First-principles data

Compound, System, Functional, Surface energy [J/m²]
hcp Sc, "(0001) slab, 20.3 Å slab", PBEsol, 1.4